With r²SCAN+U, we obtain for Pu3O5N in C2/c a net magnetic moment of 1.2 μB per atom. Calculations on CaAgZn in C2/m with DFT (r2SCAN) yield a colour CIELAB (L*) of 88, a colour CIELAB (a*) of -3, a colour CIELAB (b*) of 0.00 and a colour CIELAB (C*) of 3. With DFT (r2SCAN), we obtain for LaIr2P2 in I4/mmm a formation energy of -1.1 eV per atom. Calculations on Cs2Mn(SO4)F3 in P21/c with r²SCAN+U yield an elastic constant (C44) of 12.8 GPa, an elastic constant (C55) of 9.4 GPa, an elastic constant (C66) of 12.6 GPa, an elastic constant (C15) of 0.4 GPa, an elastic constant (C25) of 0.2 GPa and an elastic constant (C35) of 0.5 GPa.